1. Tl₂Ra₃O₆ [I4/mmm]: r2SCAN electric field gradient Vzz at Tl 3.98 ×10²¹ V/m², (Vxx − Vyy)/Vzz at the Tl site 0.00
2. C5H8BrIN2OS [P-1]: r2SCAN+rVV10 electric field gradient Vzz at O -13.7 ×10²¹ V/m², (Vxx − Vyy)/Vzz at the O site 0.22, magnitude of the O quadrupole coupling constant 8.47 MHz, highest nuclear quadrupole resonance frequency of oxygen 2.52 MHz, electric field gradient Vzz at S 17.2 ×10²¹ V/m², (Vxx − Vyy)/Vzz at the S site 0.79
3. C7H9AgF4O4S2 [P-1]: r2SCAN+rVV10 electric field gradient Vzz at Ag -15.7 ×10²¹ V/m², (Vxx − Vyy)/Vzz at the Ag site 0.69
4. YZrB₄ [Immm]: r2SCAN electric field gradient Vzz at B 0.30 ×10²¹ V/m², (Vxx − Vyy)/Vzz at the B site 0.16, magnitude of the B quadrupole coupling constant 0.290 MHz, highest nuclear quadrupole resonance frequency of boron 0.146 MHz
5. Cu7PSe6 [Pna21]: r2SCAN electric field gradient Vzz at P 0.21 ×10²¹ V/m², (Vxx − Vyy)/Vzz at the P site 0.51
6. Ba₃Cu₂F₁₂ [Pnnm]: r2SCAN electric field gradient Vzz at Cu -2.56 ×10²¹ V/m², (Vxx − Vyy)/Vzz at the Cu site 0.24, magnitude of the Cu quadrupole coupling constant 13.6 MHz, highest nuclear quadrupole resonance frequency of copper 6.89 MHz
7. ThSi [Pnma]: r2SCAN electric field gradient Vzz at Th 8.35 ×10²¹ V/m², (Vxx − Vyy)/Vzz at the Th site 0.34, magnitude of the Th quadrupole coupling constant 628 MHz, highest nuclear quadrupole resonance frequency of thorium 184 MHz, electric field gradient Vzz at Si -3.40 ×10²¹ V/m², (Vxx − Vyy)/Vzz at the Si site 0.41
8. RbSeF₆ [R3̄m]: r2SCAN electric field gradient Vzz at F 20.5 ×10²¹ V/m², (Vxx − Vyy)/Vzz at the F site 0.07
9. HgInPSe [R3m]: r2SCAN+rVV10 electric field gradient Vzz at Se 8.03 ×10²¹ V/m², (Vxx − Vyy)/Vzz at the Se site 0.00
10. Ni₂Pt₂GeSi [P4mm]: r2SCAN electric field gradient Vzz at Ni 1.49 ×10²¹ V/m², (Vxx − Vyy)/Vzz at the Ni site 0.32, magnitude of the Ni quadrupole coupling constant 5.82 MHz, highest nuclear quadrupole resonance frequency of nickel 2.96 MHz, electric field gradient Vzz at Ge -4.49 ×10²¹ V/m², (Vxx − Vyy)/Vzz at the Ge site 0.00
11. SrCuScSe3 [P21/m]: r2SCAN electric field gradient Vzz at Sr 1.97 ×10²¹ V/m², (Vxx − Vyy)/Vzz at the Sr site 0.04, magnitude of the Sr quadrupole coupling constant 14.6 MHz, highest nuclear quadrupole resonance frequency of strontium 2.42 MHz, electric field gradient Vzz at Cu 1.15 ×10²¹ V/m², (Vxx − Vyy)/Vzz at the Cu site 0.43
12. Nb₃Fe₅B₂ [P4/mbm]: r2SCAN electric field gradient Vzz at B -0.28 ×10²¹ V/m², (Vxx − Vyy)/Vzz at the B site 0.25, magnitude of the B quadrupole coupling constant 0.272 MHz, highest nuclear quadrupole resonance frequency of boron 0.138 MHz
13. cobaltous iodate [P2₁]: r2SCAN electric field gradient Vzz at Co 9.69 ×10²¹ V/m², (Vxx − Vyy)/Vzz at the Co site 0.14, magnitude of the Co quadrupole coupling constant 98.4 MHz, highest nuclear quadrupole resonance frequency of cobalt 21.0 MHz
14. YSc₂Pt₃ [P4/mmm]: r2SCAN electric field gradient Vzz at Y -4.61 ×10²¹ V/m², (Vxx − Vyy)/Vzz at the Y site 0.00, electric field gradient Vzz at Sc 0.75 ×10²¹ V/m², (Vxx − Vyy)/Vzz at the Sc site 0.00, magnitude of the Sc quadrupole coupling constant 3.98 MHz, highest nuclear quadrupole resonance frequency of scandium 0.853 MHz
15. Cu₂Au₄Zn [I4/mmm]: r2SCAN electric field gradient Vzz at Cu 0.42 ×10²¹ V/m², (Vxx − Vyy)/Vzz at the Cu site 0.33, magnitude of the Cu quadrupole coupling constant 2.25 MHz, highest nuclear quadrupole resonance frequency of copper 1.15 MHz, electric field gradient Vzz at Zn 3.26 ×10²¹ V/m², (Vxx − Vyy)/Vzz at the Zn site 0.00
16. MgFe₄(PO₄)₄ [P1]: r2SCAN+U electric field gradient Vzz at Mg 2.32 ×10²¹ V/m², (Vxx − Vyy)/Vzz at the Mg site 0.08, magnitude of the Mg quadrupole coupling constant 11.2 MHz, highest nuclear quadrupole resonance frequency of magnesium 3.34 MHz
17. Mg₂NbIn₄ [I4/mmm]: r2SCAN electric field gradient Vzz at Mg -1.59 ×10²¹ V/m², (Vxx − Vyy)/Vzz at the Mg site 0.56, magnitude of the Mg quadrupole coupling constant 7.65 MHz, highest nuclear quadrupole resonance frequency of magnesium 2.18 MHz, electric field gradient Vzz at Nb 1.75 ×10²¹ V/m², (Vxx − Vyy)/Vzz at the Nb site 0.00
18. NbRu₃Ga₂ [P4/mmm]: r2SCAN electric field gradient Vzz at Nb 4.40 ×10²¹ V/m², (Vxx − Vyy)/Vzz at the Nb site 0.00, magnitude of the Nb quadrupole coupling constant 34.1 MHz, highest nuclear quadrupole resonance frequency of niobium 5.68 MHz, electric field gradient Vzz at Ga -1.14 ×10²¹ V/m², (Vxx − Vyy)/Vzz at the Ga site 0.00
19. GePTe [Pnna]: r2SCAN+rVV10 electric field gradient Vzz at P -7.40 ×10²¹ V/m², (Vxx − Vyy)/Vzz at the P site 0.38, electric field gradient Vzz at Te -57.5 ×10²¹ V/m², (Vxx − Vyy)/Vzz at the Te site 0.21
20. YBi₃O₄Cl₄ [Pmm2]: r2SCAN+rVV10 electric field gradient Vzz at Y 5.45 ×10²¹ V/m², (Vxx − Vyy)/Vzz at the Y site 0.28
21. Sc₆Al₂N [Fm3̄m]: r2SCAN electric field gradient Vzz at Sc -4.37 ×10²¹ V/m², (Vxx − Vyy)/Vzz at the Sc site 0.00, magnitude of the Sc quadrupole coupling constant 23.3 MHz, highest nuclear quadrupole resonance frequency of scandium 4.98 MHz, electric field gradient Vzz at Al 0.00 ×10²¹ V/m², electric field gradient Vzz at N 0.00 ×10²¹ V/m²
22. Hf3Mn2Fe [P4/mmm]: r2SCAN electric field gradient Vzz at Mn -0.49 ×10²¹ V/m², (Vxx − Vyy)/Vzz at the Mn site 0.00, magnitude of the Mn quadrupole coupling constant 3.93 MHz, highest nuclear quadrupole resonance frequency of manganese 1.18 MHz, electric field gradient Vzz at Fe -0.12 ×10²¹ V/m², (Vxx − Vyy)/Vzz at the Fe site 0.00
23. Cs₂TaI₄Br₂ [C2/m]: r2SCAN+rVV10 electric field gradient Vzz at Cs -1.45 ×10²¹ V/m², (Vxx − Vyy)/Vzz at the Cs site 0.04, magnitude of the Cs quadrupole coupling constant 0.121 MHz, highest nuclear quadrupole resonance frequency of cesium 0.026 MHz, electric field gradient Vzz at Ta 9.53 ×10²¹ V/m², (Vxx − Vyy)/Vzz at the Ta site 0.06
24. CaAcOsO₆ [P312]: r2SCAN electric field gradient Vzz at Ca 2.17 ×10²¹ V/m², (Vxx − Vyy)/Vzz at the Ca site 0.00, magnitude of the Ca quadrupole coupling constant 2.14 MHz, highest nuclear quadrupole resonance frequency of calcium 0.459 MHz, electric field gradient Vzz at Ac -9.85 ×10²¹ V/m², (Vxx − Vyy)/Vzz at the Ac site 0.00
25. BaCu₃F₉ [Amm2]: r2SCAN electric field gradient Vzz at Ba 3.45 ×10²¹ V/m², (Vxx − Vyy)/Vzz at the Ba site 0.77, magnitude of the Ba quadrupole coupling constant 19.7 MHz, highest nuclear quadrupole resonance frequency of barium 10.8 MHz
26. BaCeBr₆ [Cc]: r2SCAN+rVV10 electric field gradient Vzz at Ba 4.13 ×10²¹ V/m², (Vxx − Vyy)/Vzz at the Ba site 0.24, magnitude of the Ba quadrupole coupling constant 23.6 MHz, highest nuclear quadrupole resonance frequency of barium 11.9 MHz, electric field gradient Vzz at Ce 6.37 ×10²¹ V/m², (Vxx − Vyy)/Vzz at the Ce site 0.56
27. Na₃VO₄·3H₂O [R3]: r2SCAN electric field gradient Vzz at Na -0.81 ×10²¹ V/m², (Vxx − Vyy)/Vzz at the Na site 0.14, magnitude of the Na quadrupole coupling constant 2.04 MHz, highest nuclear quadrupole resonance frequency of sodium 1.02 MHz, electric field gradient Vzz at V -2.97 ×10²¹ V/m², (Vxx − Vyy)/Vzz at the V site 0.00
28. C₁₂H₁₄Cl₄N₂O₂U [P1̄]: r2SCAN+rVV10 electric field gradient Vzz at O 0.27 ×10²¹ V/m², (Vxx − Vyy)/Vzz at the O site 0.25, magnitude of the O quadrupole coupling constant 0.167 MHz, highest nuclear quadrupole resonance frequency of oxygen 0.049 MHz
29. Ca₃Ni₄Zn₄ [I4̄3m]: r2SCAN electric field gradient Vzz at Ca -4.07 ×10²¹ V/m², (Vxx − Vyy)/Vzz at the Ca site 0.00, magnitude of the Ca quadrupole coupling constant 4.02 MHz, highest nuclear quadrupole resonance frequency of calcium 0.861 MHz, electric field gradient Vzz at Ni -1.48 ×10²¹ V/m², (Vxx − Vyy)/Vzz at the Ni site 0.00
30. WMo₂Se₂S₄ [P6̄m2]: r2SCAN+rVV10 electric field gradient Vzz at Se -6.94 ×10²¹ V/m², (Vxx − Vyy)/Vzz at the Se site 0.00
31. PdInBi [Cmcm]: r2SCAN+rVV10 electric field gradient Vzz at Pd 3.25 ×10²¹ V/m², (Vxx − Vyy)/Vzz at the Pd site 0.24, magnitude of the Pd quadrupole coupling constant 51.8 MHz, highest nuclear quadrupole resonance frequency of palladium 15.4 MHz, electric field gradient Vzz at In -5.87 ×10²¹ V/m², (Vxx − Vyy)/Vzz at the In site 0.88
32. Sr₂CaMg [Imm2]: r2SCAN electric field gradient Vzz at Ca 1.03 ×10²¹ V/m², (Vxx − Vyy)/Vzz at the Ca site 0.05, magnitude of the Ca quadrupole coupling constant 1.02 MHz, highest nuclear quadrupole resonance frequency of calcium 0.218 MHz, electric field gradient Vzz at Mg -0.43 ×10²¹ V/m², (Vxx − Vyy)/Vzz at the Mg site 0.18